NiPdF6 (R-3) by LDA+U => largest single-site spin moment (m_max) 1.818 μB